First-principles data

1. slab model of the orthorhombic Pca21 ZrO2 (001) surface (free-standing, 2 cation layers), polar axis [001], (1×2) surface cell of 53 Å², 1 O²⁻ per cell transferred from the P− to the P+ surface, signs refer to the as-cut polarization: HSE06 on r²SCAN+rVV10 geometries (remark: not checked against measurements; the film left that phase as it relaxed, and what it became depends on the search; the k-mesh can miss a band edge) ionisation energy of the positively polarised face 8.13 eV, IP on the negative side of the polarization 7.86 eV, electron affinity (positive polarization face) 2.89 eV, electron affinity χ of the negatively poled surface 2.62 eV, theoretical bandgap energy (counting any surface states) 5.24 eV
2. a free-standing (001) film of 6 cation layers cut from polar orthorhombic (Pca21) HfO2, polar axis c, with 3 H2O taken up on each face and 1 × (H⁺ taken off on the positive face and H⁺ added on the negative face) per 26 Å² cell: HSE06 on r²SCAN+rVV10 geometries (remark: not checked against measurements; some molecules are loosely bound and turn easily; sensitive to the arrangement of H; the k-mesh can miss a band edge) ionisation energy of the positively polarised face 7.15 eV, IP on the negative side of the polarization 5.91 eV
3. unsupported 3-cation-layer Hf0.5Zr0.5O2 (211) slab cleaved from the antipolar Pbca phase, indices defined for lattice constants 10.0, 5.2, 5.1 Å, hafnium and zirconium occupying alternate planes, nothing adsorbed: one-shot HSE06 on r²SCAN+rVV10 orbitals and geometries (remark: not checked against measurements; the k-mesh can miss a band edge) VBM depth below the mean vacuum level of the two faces 7.76 eV, mean of the top- and bottom-surface EAs 2.52 eV, theoretical bandgap energy (counting any surface states) 5.24 eV